Computed values

* cubic Mn16TeSe15 (#217): HSE06 formation energy from the elements -1.04 eV/atom
* rhombohedral Al3YC3 (#160): HSE06 calculated direct gap Eg^dir 1.94 eV, calculated band gap with SOC 1.25 eV
* orthorhombic ZnErRbSe3 (#63): r2SCAN+rVV10 ρ 5.56 g/cm³, signed distance to the hull of all other phases (positive above) -9 meV/atom
* monoclinic TmV31C31H (#8): r2SCAN (remark: 4f moments left out) magnetic moment 0.00 μB per atom